DFT results

tetragonal MgBeZn<sub>2</sub>O<sub>4</sub> (I-42m) by PBEsol -> m<sub>h</sub>* (harmonic average over directions) 0.832 m0, G<sub>H</sub> 57.46 GPa, isotropic Young's modulus in the Voigt–Reuss–Hill (VRH) scheme 153.3 GPa, single-crystal elastic constant C11 204.7 GPa, single-crystal elastic constant C12 128.5 GPa
orthorhombic Ga<sub>5</sub>NP<sub>3</sub>As (Imm2) by LDA -> m<sub>h</sub>* (harmonic average over directions) 0.144 m0
monoclinic Rb<sub>2</sub>YScSe<sub>4</sub> (P2/m) by PBEsol -> m<sub>h</sub>* (harmonic average over directions) 0.389 m0, G<sub>H</sub> 25.21 GPa, isotropic Young's modulus in the Voigt–Reuss–Hill (VRH) scheme 62.79 GPa, VRH Poisson's ratio 0.245, longitudinal sound speed in the polycrystalline material 4.038 km s⁻¹
orthorhombic Rb<sub>2</sub>TlI<sub>3</sub> (Immm) by LAK (remark: doubtful) -> m<sub>h</sub>* (harmonic average over directions) 1.198 m0